DFT results

With MACE-MPA-0 (machine-learned potential), we obtain for TiW<sub>2</sub> (space group Fmmm, no. 69) a V/N of 16.1 Å3/atom. With PBEsol, we obtain for WMo<sub>2</sub>C<sub>3</sub> (space group P-6m2, no. 187) (at 6 gigapascals) a V/N of 10.0 Å3/atom.